Computed values

Calculations on one Cl atom replacing one O atom in a-InGaZnO4 cooled at a rate of 3 K ps⁻¹ (site-averaged) with DFT-r2SCAN (remark: a learned potential made the glass; not checked against measurements; some of its traps are shallow in r2SCAN, and may ionise in a larger cell) yield a (+/−) thermodynamic transition level below the conduction band edge of -0.97 eV.

Calculations on the etch step (*O)3Si(OH) + HCl(g) → (*O)3SiCl + H2O(g) (HCl replacing OH) on α-cristobalite SiO2(101) with 4.9 Q3 silanols per nm² (1.63 nm^2 surface supercell) with RPBE//r²SCAN+rVV10 (remark: not checked against measurements) yield an adsorption energy E_ads prior to reaction, with negative values for exothermic adsorption of -0.14 eV, an overall reaction energy, separated reactants to separated products of 0.17 eV, an overall reaction energy at the most favorable site found, separated reactants to separated products of 0.13 eV, a reaction energy from the separated reactants to the adsorbed products, before desorption of 0.10 eV and a desorption energy of the gaseous reaction product of 0.07 eV.